Simulation summary

| formula | symmetry | case | method | remark | result | experiment |
|---|---|---|---|---|---|---|
| Mg3ZnO4 | P4/nmm | -1.5% biaxial strain in the (001) plane | DFT-PBEsol | - | elastic strain energy 4.498 meV per atom; ⟨σ∥⟩ (tension positive) -5.193 GPa | - |
| Ti2AgCu | P4mm | - | DFT-r2SCAN | - | ρab (phonon-limited, 300 K) 17.69 uOhm cm; phonon-limited resistivity along the c axis at room temperature 31.05 uOhm cm; electron-phonon coupling parameter 0.285; electron mean free path λ (300 K) 6.619 nm | - |
| ilmenite-type MnNiO3 | - | under biaxial strain of -3% in the (0001) plane, other dimensions fixed | optB88-vdW+U | - | magnetic moment 0.2 Bohr magnetons per atom | unstrained MnNiO3 (R-3): saturation moment per atom 0.152 μB (0 K) |
| Ba2SH2 | P-3m1 | at 3 GPa | DFT-PBEsol | - | calculated energy gap 1.9 eV | - |
| Ac4N2O2BrCl | Cm | - | DFT-PBEsol | - | largest normal-mode wavenumber at the simulation cell's Brillouin-zone center 500.4 1/cm; enthalpy of mixing ΔH_mix from the P3m1 end members Ac2NOCl and Ac2NOBr 3.738 meV per atom; harmonic average of the effective mass of holes over crystal directions 3.437 m_e | - |
| MgHfCu2 | P4/mmm | - | DFT-PBEsol | - | softest optical mode frequency at q = 0 (negative if unstable) 133.4 1/cm; ρab (phonon-limited, 300 K) 23.05 uOhm cm; phonon-limited resistivity along the c axis at room temperature 20.17 uOhm cm; electron-phonon coupling parameter 0.561; electron mean free path λ (300 K) 5.425 nm | - |
| Sc6Al2CN | Fm-3m | - | DFT-r2SCAN | - | electron-phonon resistivity at 300 K 22 uOhm cm | - |
| Ba2CuAuO4 | P4/mmm | - | SevenNet-0 (machine-learned potential) | - | volume 18 Å³ per atom | - |
| Li2TlAlSe4 | I-4 | - | MN15-L | - | average electron effective mass 0.35 m_e | - |
| Ca2HgZnSe4 | R3m | - | DFT-r2SCAN | - | E_form -1.2 eV atom⁻¹ | - |
| Fr2WOCl5 | I4mm | +2% biaxial strain in the (001) plane | SG4 | doubtful: the average over energy may be far from the value at the Fermi level itself, and can even change the other way | average DOS within approximately ±0.2 eV of the Fermi level 0.535 states/eV per atom | - |
| HfTa2Mo3C6 | P4/mmm | - | PET-MAD-S 1.6 (machine-learned potential) | - | B0 280 GPa | - |
| Y4AgAu3Te2 | Imm2 | - | DFT-HSE06 | - | E_form -1.0 eV atom⁻¹ | - |
| ZrAl | Cmcm | on the lattice of ZrSi | DFT-HSE06 | - | softest optical mode frequency at q = 0 (negative if unstable) 146.1 1/cm | - |
| KRbSrZn2Se4 | Cm | - | AM05 | doubtful: it includes the strain energy of another functional's geometry | E_form -1.2 eV atom⁻¹ | - |
| Ba2TaO4 | I4/mmm | at 4 GPa | SevenNet-0 (machine-learned potential) | - | softest optical mode frequency at q = 0 (negative if unstable) 83.69 1/cm | - |
| CuAlSiO4 | Imma | - | PBEsol+D3(BJ) | doubtful: the gap is so narrow that the bands may be inverted | average electron effective mass 0.37 m_e | - |
| AuCd5 | P-62m | - | HISS | - | calculated energy gap 0.0 eV | - |
| IrAlO4 | I4_1md | - | rev-vdW-DF2 | - | average DOS within approximately ±0.4 eV of the Fermi level 0.347 states/eV per atom | - |
| Li3GdAs2 | P-3m1 | - | DFT-HSE06 | - | volume 18 Å³ per atom | - |
| Hf2V3Cu | R-3m | - | DFT-r2SCAN | - | density 10.06 g/cc; average nearest-neighbor distance 2.670 angstrom; lattice constant a 5.017 angstrom; length of lattice vector c 13.02 angstrom; ⟨dNN⟩ (Cu site, 12-fold coordination) 2.777 angstrom | - |
| Ba3NAs | P63/mmc | - | optPBE-vdW | - | harmonic average of the effective mass of holes over crystal directions 0.267 m_e | - |
| Co2PdAl3 | P-3m1 | - | DFT (LDA) | - | average DOS within approximately ±0.4 eV of the Fermi level 0.602 states/eV per atom; largest atomic spin magnetic moment 0.000 μ_B | - |
| ordered InSb0.25P0.75 | Cm | - | DFT-PBEsol | - | E_form -0.1 eV atom⁻¹ | - |
| Cd8S6SeTe | R3m | uniaxial [0001] strain of -2% | DFT-r2SCAN | - | strain averaged over the two transverse directions 0.625 % | - |
| SrScTe3 | C2/m | - | DFT-PBEsol | - | E_form -1.2 eV atom⁻¹ | - |
| ReAlPb | I4mm | - | SOGGA | - | softest optical mode frequency at q = 0 (negative if unstable) 110.7 1/cm | - |
| In2Ga2Se3Te | R3m | - | rVV10 | without LO-TO splitting | maximum zone-center phonon frequency (no LO-TO splitting) 267 1/cm | - |
| Al2S2Te | I4_1md | - | r²SCAN+D4 | - | static k value 7 | - |
| Ca2HgF6 | Immm | - | SevenNet-0 (machine-learned potential) | - | volume 14 Å³ per atom | - |
| In2AlGaSe4 | C2 | - | PET-MAD-S 1.6 (machine-learned potential) | without LO-TO splitting | maximum zone-center phonon frequency (no LO-TO splitting) 386 1/cm | - |
| Sc2LuAlO6 | R-3 | - | PET-OMat-S (machine-learned potential) | - | arithmetic mean of the Voigt and Reuss shear moduli 84.28 GPa; VRH-averaged elastic modulus E 212.7 GPa; c11 337.1 GPa; c12 124.2 GPa; c13 59.56 GPa; c33 224.6 GPa | - |